Simulation summary

Q: What does DFT-r2SCAN give for monoclinic LiBa3CeMgCd4As7 (Pm, No. 6)?
A: The largest atomic moment is 1.04 μB, the magnetisation is 0.00 T and the lead of parallel spins over the best other order is -1 meV per magnetic atom.

Task: estimate the DFT-HSE06 result for ZnSnN2 (P-4m2).
Answer: calculated band gap 1.17 eV